Calculated properties

Sr2Ca6Mn8O23 (Pmm2); HSE06 hybrid DFT; calculated band gap: 0.0 eV
SrBiSbO6 (P-31c); HSE06 hybrid DFT; calculated band gap: 3.3 eV